With rev-vdW-DF2, we obtain for the reaction Ti(N(CH3)2)3* → Ti(N(CH3)2)2* + N(CH3)2* on Al-terminated γ-TiAl(110) (remark: this method missed its lab check; the program warned about an electronic state) a barrier height from the adsorbed reactant to the transition state of 1.02 eV. Calculations on the reaction WO2(C2H4)Cl* → WO2Cl* + C2H4* on W(110) with optB88-vdW//rev-vdW-DF2 (remark: the same calculation in rev-vdW-DF2 missed its lab check) yield a barrier height from the adsorbed reactant to the transition state of 0.78 eV.